Computed values

r²SCAN gives a (001) film of Mg3PdIn (about 9 Å thick (on the ordered crystal's own axes), with Al for the outermost In) a work function φ of 3.81 eV.

r²SCAN+D3(BJ) predicts that a two-dimensional crystal of Bi₂InTe₄ [R3̄m, no. 166] (1L nanosheet) has a work function φ of 4.75 eV.

r²SCAN predicts that the (110) surface of Mg4Ga2N [I41/amd] (4.5 Å film) has a work function φ of 3.82 eV.

AM05 gives a (101̄0)-oriented surface of SnAuSc [P6₃mc, no. 186] (3.9 Å thick film) a work function φ of 4.22 eV.

PBEsol gives a (101)-oriented film of Hf₃Si₂ (~8 Å thick, outermost Hf replaced by Ta) a work function φ of 4.09 eV.

HISS predicts that a (112̄0)-oriented surface of Sn₃Ge₄C [P3m1, no. 156] (8.1 Å thick film) has a work function φ of 4.76 eV.

WC predicts that a (010)-oriented surface of Au₆Pd₂Cr [C2/m, no. 12] (6.0 Å thick film) (remark: not the ground state) has a work function φ of 4.90 eV.

PBEsol gives a (101̄0)-oriented surface of Mn₃LaGe₂ [P6₃/mmc, no. 194] (7.0 Å thick film) (remark: doubtful) a work function φ of 3.42 eV.